{"formula": "Sr2TiWO6", "sg": "Fm-3m", "xc": "DFT (r2SCAN)", "smallest principal plasma frequency ħω_p [eV]": 4.58, "second-highest principal plasma energy divided by the highest": 1, "total solar absorptance of a smooth, flat surface [%]": 39, "daylight transmittance at a film thickness of 200 nm [%]": 34, "Q_LSP (−ε′/ε″) at 555 nm": 0.00, "R(555 nm) [%]": 11}
{"formula": "SrCaV2O6", "sg": "Pmn2_1", "case": "wavelength: 633, thickness: 10", "xc": "DFT (r2SCAN)", "smallest principal plasma frequency ħω_p [eV]": 2.64, "second-highest principal plasma energy divided by the highest": 1, "width of the transparency window above the lowest plasmon [eV]": 1.40, "R(633 nm) [%]": 10, "Q_LSP (−ε′/ε″) at 633 nm": 0.00, "lightness in CIE L*a*b* colour space": 45}
{"formula": "InGaHf3N3SeBr", "sg": "P-3", "case": "wavelength: 633, thickness: 10", "xc": "r²SCAN+rVV10", "smallest principal plasma frequency ħω_p [eV]": 0.08, "second-highest principal plasma energy divided by the highest": 1, "width of the transparency window above the lowest plasmon [eV]": 0.00, "R(633 nm) [%]": 68, "Q_LSP (−ε′/ε″) at 633 nm": 0.00, "lightness in CIE L*a*b* colour space": 79}
{"formula": "Pd5SnGe2", "sg": "I4/mcm", "case": "wavelength: 1240, thickness: 10", "xc": "DFT (r2SCAN)", "smallest principal plasma frequency ħω_p [eV]": 3.95, "second-highest principal plasma energy divided by the highest": 0.80, "R(1240 nm) [%]": 66, "Q_LSP (−ε′/ε″) at 1240 nm": 0.18, "lightness in CIE L*a*b* colour space": 80, "color coordinate a*": -1}
{"formula": "Ge2SbO6", "sg": "P4_2/mnm", "xc": "DFT (r2SCAN)", "smallest principal plasma frequency ħω_p [eV]": 2.12, "second-highest principal plasma energy divided by the highest": 1, "total solar absorptance of a smooth, flat surface [%]": 74, "daylight transmittance at a film thickness of 10 nm [%]": 81, "Q_LSP (−ε′/ε″) at 633 nm": 0.00, "R(633 nm) [%]": 16}
{"formula": "Sr2Ti2O5", "sg": "P42/mmc", "case": "wavelength: 633, thickness: 10", "xc": "DFT (r2SCAN)", "smallest principal plasma frequency ħω_p [eV]": 2.02, "second-highest principal plasma energy divided by the highest": 1, "width of the transparency window above the lowest plasmon [eV]": 2.18, "R(633 nm) [%]": 6, "Q_LSP (−ε′/ε″) at 633 nm": 0.00, "lightness in CIE L*a*b* colour space": 30}
{"formula": "Ba5Bi6O18", "sg": "C2/m", "xc": "DFT (r2SCAN)", "smallest principal plasma frequency ħω_p [eV]": 2.60, "second-highest principal plasma energy divided by the highest": 0.98, "total solar absorptance of a smooth, flat surface [%]": 55, "daylight transmittance at a film thickness of 10 nm [%]": 88, "Q_LSP (−ε′/ε″) at 633 nm": 0.00, "R(633 nm) [%]": 2}
{"formula": "KZn2O2", "sg": "I4/mmm", "xc": "DFT (r2SCAN)", "smallest principal plasma frequency ħω_p [eV]": 0.83, "second-highest principal plasma energy divided by the highest": 1, "total solar absorptance of a smooth, flat surface [%]": 57, "daylight transmittance at a film thickness of 10 nm [%]": 88, "Q_LSP (−ε′/ε″) at 633 nm": 0.22, "R(633 nm) [%]": 44}
{"formula": "Tm3S4", "sg": "C2/m", "xc": "r²SCAN+rVV10", "smallest principal plasma frequency ħω_p [eV]": 3.07, "second-highest principal plasma energy divided by the highest": 0.78, "total solar absorptance of a smooth, flat surface [%]": 65, "daylight transmittance at a film thickness of 10 nm [%]": 91, "Q_LSP (−ε′/ε″) at 1064 nm": 1.03, "R(1064 nm) [%]": 63}
{"formula": "CaN4", "sg": "Pnma", "case": "wavelength: 532, thickness: 10", "xc": "DFT-PBEsol", "smallest principal plasma frequency ħω_p [eV]": 2.02, "second-highest principal plasma energy divided by the highest": 0.89, "width of the transparency window above the lowest plasmon [eV]": 1.65, "R(532 nm) [%]": 59, "Q_LSP (−ε′/ε″) at 532 nm": 1.52, "lightness in CIE L*a*b* colour space": 81}
{"formula": "Mo3O6F2", "sg": "P2/m", "case": "wavelength: 555, thickness: 200", "xc": "DFT (r2SCAN)", "smallest principal plasma frequency ħω_p [eV]": 0.42, "second-highest principal plasma energy divided by the highest": 0.67, "width of the transparency window above the lowest plasmon [eV]": 0.55, "R(555 nm) [%]": 8, "Q_LSP (−ε′/ε″) at 555 nm": 0.00, "lightness in CIE L*a*b* colour space": 44}
{"formula": "Ba3FeWMoO9", "sg": "P4mm", "case": "wavelength: 555, thickness: 200", "xc": "DFT (r2SCAN)", "smallest principal plasma frequency ħω_p [eV]": 0.00, "second-highest principal plasma energy divided by the highest": 1, "width of the transparency window above the lowest plasmon [eV]": 0.00, "R(555 nm) [%]": 14, "Q_LSP (−ε′/ε″) at 555 nm": 0.00, "lightness in CIE L*a*b* colour space": 45}
{"formula": "LuNi2O4", "sg": "Fd-3m", "xc": "DFT (r2SCAN)", "smallest principal plasma frequency ħω_p [eV]": 1.64, "second-highest principal plasma energy divided by the highest": 1, "total solar absorptance of a smooth, flat surface [%]": 75, "daylight transmittance at a film thickness of 10 nm [%]": 79, "Q_LSP (−ε′/ε″) at 633 nm": 0.00, "R(633 nm) [%]": 15}
{"formula": "Rb3AgAu3", "sg": "Imm2", "xc": "DFT (r2SCAN)", "smallest principal plasma frequency ħω_p [eV]": 0.95, "second-highest principal plasma energy divided by the highest": 0.49, "total solar absorptance of a smooth, flat surface [%]": 66, "Q_LSP (−ε′/ε″) at 1064 nm": 0.00, "R(1064 nm) [%]": 17, "1064 nm reflectivity contrast between light polarizations [points]": 23}
{"formula": "CsBaBi2O6", "sg": "Fm-3m", "xc": "r²SCAN+rVV10", "smallest principal plasma frequency ħω_p [eV]": 3.86, "second-highest principal plasma energy divided by the highest": 1, "total solar absorptance of a smooth, flat surface [%]": 62, "daylight transmittance at a film thickness of 200 nm [%]": 13, "Q_LSP (−ε′/ε″) at 555 nm": 0.00, "R(555 nm) [%]": 9}
{"formula": "Zr6Al5C9", "sg": "P6_3/mmc", "xc": "r²SCAN+rVV10", "smallest principal plasma frequency ħω_p [eV]": 0.35, "second-highest principal plasma energy divided by the highest": 1, "total solar absorptance of a smooth, flat surface [%]": 57, "daylight transmittance at a film thickness of 10 nm [%]": 54, "Q_LSP (−ε′/ε″) at 633 nm": 0.15, "R(633 nm) [%]": 44}
{"formula": "Ba8Bi6O21", "sg": "P-1", "xc": "DFT (r2SCAN)", "smallest principal plasma frequency ħω_p [eV]": 0.93, "second-highest principal plasma energy divided by the highest": 0.86, "total solar absorptance of a smooth, flat surface [%]": 81, "daylight transmittance at a film thickness of 10 nm [%]": 73, "Q_LSP (−ε′/ε″) at 633 nm": 0.00, "R(633 nm) [%]": 19}
{"formula": "IrTe2", "sg": "P2/m", "case": "wavelength: 1550, thickness: 10", "xc": "DFT (r2SCAN)", "smallest principal plasma frequency ħω_p [eV]": 1.45, "second-highest principal plasma energy divided by the highest": 0.57, "R(1550 nm) [%]": 55, "Q_LSP (−ε′/ε″) at 1550 nm": 0.00, "lightness in CIE L*a*b* colour space": 76, "color coordinate a*": -2}
{"formula": "Ca2BiMnSe4", "sg": "P4/mmm", "case": "wavelength: 633, thickness: 10", "xc": "r²SCAN+rVV10", "smallest principal plasma frequency ħω_p [eV]": 4.79, "second-highest principal plasma energy divided by the highest": 0.98, "width of the transparency window above the lowest plasmon [eV]": 0.51, "R(633 nm) [%]": 4, "Q_LSP (−ε′/ε″) at 633 nm": 0.00, "lightness in CIE L*a*b* colour space": 45}
{"formula": "Bi2InO6", "sg": "P4_2/mnm", "xc": "DFT (r2SCAN)", "smallest principal plasma frequency ħω_p [eV]": 2.17, "second-highest principal plasma energy divided by the highest": 1, "total solar absorptance of a smooth, flat surface [%]": 77, "daylight transmittance at a film thickness of 10 nm [%]": 87, "Q_LSP (−ε′/ε″) at 633 nm": 0.00, "R(633 nm) [%]": 11}
{"formula": "La2BiO2", "sg": "I4/mmm", "xc": "DFT (r2SCAN)", "smallest principal plasma frequency ħω_p [eV]": 0.17, "second-highest principal plasma energy divided by the highest": 1, "total solar absorptance of a smooth, flat surface [%]": 52, "daylight transmittance at a film thickness of 10 nm [%]": 93, "Q_LSP (−ε′/ε″) at 633 nm": 0.00, "R(633 nm) [%]": 43}
{"formula": "AlTi4Si2N8", "sg": "P6_3mc", "xc": "DFT (r2SCAN)", "smallest principal plasma frequency ħω_p [eV]": 0.05, "second-highest principal plasma energy divided by the highest": 1, "total solar absorptance of a smooth, flat surface [%]": 49, "daylight transmittance at a film thickness of 200 nm [%]": 10, "Q_LSP (−ε′/ε″) at 555 nm": 0.00, "R(555 nm) [%]": 8}
{"formula": "Mg2Pd2GeTe", "sg": "P-4m2", "xc": "r²SCAN+rVV10", "smallest principal plasma frequency ħω_p [eV]": 4.22, "second-highest principal plasma energy divided by the highest": 1, "total solar absorptance of a smooth, flat surface [%]": 46, "daylight transmittance at a film thickness of 10 nm [%]": 68, "Q_LSP (−ε′/ε″) at 633 nm": 0.70, "R(633 nm) [%]": 52}
{"formula": "LaMn2ThTe8", "sg": "P4mm", "case": "wavelength: 633, thickness: 10", "xc": "r²SCAN+rVV10", "smallest principal plasma frequency ħω_p [eV]": 0.01, "second-highest principal plasma energy divided by the highest": 1, "R(633 nm) [%]": 24, "Q_LSP (−ε′/ε″) at 633 nm": 0.00, "lightness in CIE L*a*b* colour space": 58, "color coordinate a*": 0.00}
{"formula": "InGaHf3N3SeCl", "sg": "P-3", "case": "wavelength: 633, thickness: 10", "xc": "r²SCAN+rVV10", "smallest principal plasma frequency ħω_p [eV]": 0.06, "second-highest principal plasma energy divided by the highest": 1, "width of the transparency window above the lowest plasmon [eV]": 0.00, "R(633 nm) [%]": 69, "Q_LSP (−ε′/ε″) at 633 nm": 0.00, "lightness in CIE L*a*b* colour space": 81}
{"formula": "TeSe", "sg": "P4/nmm", "xc": "r²SCAN+rVV10", "smallest principal plasma frequency ħω_p [eV]": 1.91, "second-highest principal plasma energy divided by the highest": 1, "total solar absorptance of a smooth, flat surface [%]": 27, "daylight transmittance at a film thickness of 10 nm [%]": 40, "Q_LSP (−ε′/ε″) at 633 nm": 0.44, "R(633 nm) [%]": 72}
{"formula": "Hf4V3C3Cl7F", "sg": "P3m1", "case": "wavelength: 555, thickness: 200", "xc": "DFT (r2SCAN)", "smallest principal plasma frequency ħω_p [eV]": 0.00, "second-highest principal plasma energy divided by the highest": 0.98, "R(555 nm) [%]": 16, "Q_LSP (−ε′/ε″) at 555 nm": 0.00, "lightness in CIE L*a*b* colour space": 46, "color coordinate a*": 0.00}
{"formula": "K2C8Br", "sg": "R-3m", "xc": "DFT (r2SCAN)", "smallest principal plasma frequency ħω_p [eV]": 0.59, "second-highest principal plasma energy divided by the highest": 1, "total solar absorptance of a smooth, flat surface [%]": 57, "daylight transmittance at a film thickness of 10 nm [%]": 98, "Q_LSP (−ε′/ε″) at 633 nm": 0.00, "R(633 nm) [%]": 48}
{"formula": "La3ZnN2", "sg": "P63/mmc", "case": "wavelength: 633, thickness: 10", "xc": "DFT (r2SCAN)", "smallest principal plasma frequency ħω_p [eV]": 0.87, "second-highest principal plasma energy divided by the highest": 0.89, "R(633 nm) [%]": 27, "Q_LSP (−ε′/ε″) at 633 nm": 0.00, "lightness in CIE L*a*b* colour space": 60, "color coordinate a*": 0.00}
{"formula": "Er4HfAs2Se2S", "sg": "Immm", "xc": "r²SCAN+rVV10", "smallest principal plasma frequency ħω_p [eV]": 3.85, "second-highest principal plasma energy divided by the highest": 0.85, "total solar absorptance of a smooth, flat surface [%]": 43, "daylight transmittance at a film thickness of 10 nm [%]": 72, "Q_LSP (−ε′/ε″) at 633 nm": 0.94, "R(633 nm) [%]": 54}
{"formula": "Na3SnBi2", "sg": "Fmm2", "xc": "r²SCAN+rVV10", "smallest principal plasma frequency ħω_p [eV]": 2.31, "second-highest principal plasma energy divided by the highest": 0.93, "total solar absorptance of a smooth, flat surface [%]": 33, "daylight transmittance at a film thickness of 10 nm [%]": 49, "Q_LSP (−ε′/ε″) at 1064 nm": 0.26, "R(1064 nm) [%]": 76}
{"formula": "FeHf4S8", "sg": "F-43m", "case": "wavelength: 555, thickness: 200", "xc": "r²SCAN+rVV10", "smallest principal plasma frequency ħω_p [eV]": 1.59, "second-highest principal plasma energy divided by the highest": 1, "R(555 nm) [%]": 24, "Q_LSP (−ε′/ε″) at 555 nm": 0.00, "lightness in CIE L*a*b* colour space": 57, "color coordinate a*": 2}